Calculated properties

According to HSE06, an O vacancy close to the interface between SiO$_2$ and 4H-SiC(1$\bar{1}$00) (1.2 Å from interface 2 in a-SiO$_2$, coordinated by 2 Si) (remark: one site in one model; the defect moves or rebonds away from this site; this method missed its lab check) has a thermodynamic charge-state transition energy (0/-2) measured from the valence band top of 4H-SiC of 2.51 eV, a 0/-2 transition level below the CBM of 4H-SiC of 0.63 eV, a (0/-2) charge transition level above the VBM of amorphous SiO$_2$ of 4.97 eV and a conduction band minimum of amorphous SiO$_2$ minus the (0/-2) charge transition level of 2.50 eV.